Calculations on BiAuO₂ (Cmcm, No. 63) with HSE06 hybrid DFT yield a magnetic moment of 0.00 μB/atom. With r2SCAN+U+rVV10, we obtain for Ni₇SnO₁₆ (P3̄m1, No. 164) a magnetic moment of 0.00 μB/atom. Calculations on Sc5AsS4 (C2/m) with r2SCAN+rVV10 yield a magnetic moment of 0.00 μB/atom. With r2SCANh, we obtain for RaMg₇Zn₂₄O₃₂ (P1, No. 1) a magnetic moment of 0.00 μB/atom. With r2SCAN meta-GGA, we obtain for Hf₅C₄N (Immm, No. 71) a magnetic moment of 0.00 μB/atom. Calculations on Ag₄AuZn₄ (I4/mmm, No. 139) with r2SCAN meta-GGA yield a magnetic moment of 0.00 μB/atom. With r2SCAN+rVV10, we obtain for TaTeS (P2₁/m, No. 11) a magnetic moment of 0.00 μB/atom. Calculations on CdGa₄Sb₄S (I4̄, No. 82) with r2SCAN meta-GGA yield a magnetic moment of 0.00 μB/atom. Calculations on Ti₅Pd (Cmmm, No. 65) with r2SCAN meta-GGA yield a magnetic moment of 0.00 μB/atom. With r2SCAN meta-GGA, we obtain for Hf₃Co₂Au₃ (P6̄2m, No. 189) a magnetic moment of 0.00 μB/atom. With r2SCAN+rVV10, we obtain for W₂AlSi₃ (P3₁12, No. 151) a magnetic moment of 0.00 μB/atom. Calculations on MgSeO₄ (magnesium selenate) (Cmcm, No. 63) with r2SCAN meta-GGA yield a magnetic moment of 0.00 μB/atom. With r2SCAN+rVV10, we obtain for Ag₄Cd (I4/m, No. 87) a magnetic moment of 0.00 μB/atom. With HSE06 hybrid DFT, we obtain for K₂Mg₃SiP₄ (C222, No. 21) a magnetic moment of 0.00 μB/atom. With r2SCAN meta-GGA, we obtain for kappa-Hf₉W₄Fe (remark: the magnetic order is undecided) a magnetic moment of 0.00 μB/atom. With r2SCAN meta-GGA, we obtain for W₂B₃ (Cmcm, No. 63) a magnetic moment of 0.00 μB/atom. With r2SCAN+rVV10, we obtain for MgAl₂GeN₄ (I4̄2m, No. 121) a magnetic moment of 0.00 μB/atom. With r2SCAN+rVV10, we obtain for TlBiP₂S₆ (P2₁, No. 4) a magnetic moment of 0.00 μB/atom. With r2SCANh, we obtain for CdAlSbSe (R3m, No. 160) a magnetic moment of 0.00 μB/atom. With r2SCAN+rVV10, we obtain for SrPb₃S₄ (R3̄m, No. 166) a magnetic moment of 0.00 μB/atom. With r2SCAN+rVV10, we obtain for ordered Ga₁.₅Al₀.₅O₃ (R3̄, No. 148) a magnetic moment of 0.00 μB/atom. With r2SCAN meta-GGA, we obtain for ThB₆ (thorium hexaboride) (Pm3̄m, No. 221) a magnetic moment of 0.00 μB/atom. Calculations on spinel CdV₂O₄ with r2SCAN meta-GGA yield a magnetic moment of 0.00 μB/atom. With r2SCAN meta-GGA, we obtain for CoSi4 (I4/mmm) a magnetic moment of 0.00 μB/atom. With r2SCAN+rVV10, we obtain for MnIn₃₁Sn₁₆Se₁₆ (P2, No. 3) (remark: the magnetic order is undecided) a magnetic moment of 0.00 μB/atom. With r2SCAN meta-GGA, we obtain for CsUSbO₆ (Imma, No. 74) a magnetic moment of 0.00 μB/atom. With HSEsol, we obtain for chalcopyrite BeSiSb₂ (I4̄2d, No. 122) a magnetic moment of 0.00 μB/atom. Calculations on C15 ScAl2 (Fd-3m) with DFT (PBEsol) yield a magnetic moment of 0.00 μB/atom. Calculations on NbO(AsO₄) (P4/n, No. 85) with r2SCANh yield a magnetic moment of 0.00 μB/atom. Calculations on half-Heusler titanium cobalt antimonide (F4̄3m, No. 216) with r2SCAN meta-GGA yield a magnetic moment of 0.00 μB/atom. Calculations on La₅Si₃ (P6₃/mcm, No. 193) with DFT-LDA yield a magnetic moment of 0.00 μB/atom. Calculations on AlGeTe (R3̄m, No. 166) with r2SCAN+D4 yield a magnetic moment of 0.00 μB/atom.